Crystal & Symmetry & Functional & Average nearest-neighbor distance at the 12-coordinate Mn site [Å] \\
\hline
monoclinic NiAgMn$_3$ & Cm, No. 8 & GGA-PBEsol & 2.708 \\